DFT results

rSCAN gives MgNb2Rh3 (P4/mmm) a density of states within about 0.2 eV of the Fermi energy of 0.870 states/eV per atom.

DFT (PBEsol) predicts that WVMoCr (P4mm) has a density of states within about 0.4 eV of the Fermi energy of 0.576 states/eV per atom, an ω_max(Γ) of the simulation cell of 334.8 cm⁻¹ and an excess enthalpy over a mechanical mixture of P4mm WMo2Cr and P4mm WV2Cr of -45.41 meV per atom.